## InPd₅Y₂ (No. 107)
r2SCAN results
electrons per atom (filled shells, Y 4d): 1.9
band centre from the Fermi level (filled shells, Y 4d): -3.36 eV
electrons per atom (filled shells, Pd 4d): 9.3
band centre from the Fermi level (filled shells, Pd 4d): -3.38 eV
electrons per atom (filled shells, In 5s): 1.1
band centre from the Fermi level (filled shells, In 5s): -6.55 eV

## FeGeO3 (C2/c)
r2SCAN+U results
bulk over shear modulus: 2.98
longitudinal sound speed: 5.68 km/s
transverse sound speed: 2.73 km/s
mean sound speed: 3.07 km/s
Debye temperature: 396 K
minimum lattice thermal conductivity: 1.2 W/(m K)